r²SCAN run on BeAl2O4 (Pnma) (remark: of the electrons alone, at long wavelengths) finished: optical anisotropy Δn = 0.00702 [experiment: size of the birefringence = 0.009 (chrysoberyl, single crystal, natural gem)]
r²SCAN run on CaSnSiO5 (C2/c) (remark: of the electrons alone, at long wavelengths) finished: optical anisotropy Δn = 0.0475
r²SCAN run on xenotime TbPO4 (remark: of the electrons alone, at long wavelengths) finished: optical anisotropy Δn = 0.102
r²SCAN run on tetragonal BaO2 (I4/mmm) (remark: of the electrons alone, at long wavelengths) finished: optical anisotropy Δn = 0.0681
r²SCAN run on LaPO4 (P21/c) (remark: of the electrons alone, at long wavelengths) finished: optical anisotropy Δn = 0.0592